We ran r2SCAN molecular dynamics on one impact of a neutral 25 eV Ar atom on chlorinated monoclinic HfO2(-111), with 2.3 terminal Cl and 6.9 bridging Cl per nm² (incident along the normal, on a line that passes 0.48 Å from Cl 1.1 Å above the top and 1.72 Å from Hf 0.6 Å below the top, slab at 0 K, depths below the host's highest atom, negative above it) (remark: one trajectory, not a mean) and found that its potential energy gain after 50 fs is 7.50 eV, its potential energy gain after 92.8 fs is 16.65 eV, its potential energy gain after 175.4 fs is 12.82 eV, its potential energy gain after 250.4 fs is 11.28 eV, its potential energy gain after 303.7 fs is 9.50 eV and its potential energy gain after 348.7 fs is 8.03 eV.